First-principles data

## rock-salt SrO (Fm-3m), (001) surface, 10.4 Å film
HSE06 results
ionisation energy: 4.52 eV

## orthorhombic ordered Sn₀.₅Ge₀.₅O₂(010) surface (No. 65), film 6.6 angstroms in thickness
PBE0@PBE results
ionisation energy: 9.45 eV

## orthorhombic Hg₂Te₃Zn(010) surface (No. 44), film 13.8 angstroms in thickness
rSCAN results
ionisation energy: 5.23 eV

## rhombohedral SSb₂SeTe (No. 160), two-dimensional crystal, 3 layers thick
PBE+D3(BJ) results
remark: doubtful
ionisation energy: 4.75 eV

## pyrite-type ZnSe2 (Pa-3), (110) surface, 9.0 Å film
WC results
ionisation energy: 5.16 eV

## α-quartz GeO₂(0001) surface (No. 154), film 7.7 angstroms in thickness
PBE0@PBE results
ionisation energy: 10.02 eV

## RbNaClI (P4mm), (110) surface, 12.9 Å film
HSE06@PBE results
ionisation energy: 6.41 eV

## trigonal AlBN₂(112̄0) surface (No. 156), film 4.3 angstroms in thickness
HSE06@PBE results
ionisation energy: 5.84 eV

## orthorhombic Cu₂O₄S (No. 70), two-dimensional crystal, 3 layers thick
PBE0+D3(BJ)-ATM results
ionisation energy: 6.44 eV

## Al2SeS, Br substituting for Se in a sheet, 1 in 9
HSE06 results
remark: doubtful
ionisation energy: 4.07 eV

## α-Bi₂O₃(010) surface (No. 14), film 8.1 angstroms in thickness
PBEsol results
ionisation energy: 5.10 eV

## wurtzite LiBr (P63mc), (10-10) surface, 14.3 Å film
HSE06 results
ionisation energy: 7.95 eV

## In2SeS (P-3m1), sheet, 2 layers
PBE+D3(BJ)-ATM results
ionisation energy: 5.78 eV

## BN (F-43m), (110) surface, 7.7 Å film
revTPSS results
ionisation energy: 6.64 eV

## rhombohedral Sb₂Te₃ (No. 166), two-dimensional crystal, 3 layers thick
r2SCAN+D3(BJ) results
ionisation energy: 4.57 eV

## tetragonal As₂Ru₂Sr(100) surface (No. 139), film 4.2 angstroms in thickness
r2SCAN results
ionisation energy: 4.52 eV

## lonsdaleite (C) (No. 194), (0001) slab, H-terminated 6.2 Å slab
PBE+D3 results
ionisation energy: 3.43 eV

## Bi₂S₃Sb₂SeTe₂, two-dimensional crystal
PBE+D3 results
ionisation energy: 5.36 eV

## tetragonal Pb₃SeTe₂(110) surface (No. 139), film 9.5 angstroms in thickness
PBE+rVV10L results
ionisation energy: 4.43 eV

## Sn2SSe (Pmn21), (100) surface, 6.2 Å film
HSE06 results
ionisation energy: 5.45 eV

## cubic AlN(110) surface (No. 216), film 9.3 angstroms in thickness
LDA results
ionisation energy: 5.82 eV
experimental value: AlN (P63mc): ionisation energy = 9.5 eV (air-exposed epitaxial film, unchanged after sputter and anneal, synchrotron ARUPS)

## Bi₂SSb₂SeTe₄, two-dimensional crystal
LDA results
ionisation energy: 5.40 eV

## PbSnSe2 (P4/nmm), (100) surface, 6.5 Å film
PBE results
ionisation energy: 4.49 eV

## orthorhombic AlIn₂N₃(100) surface (No. 36), film 10.3 angstroms in thickness
PBE results
ionisation energy: 5.16 eV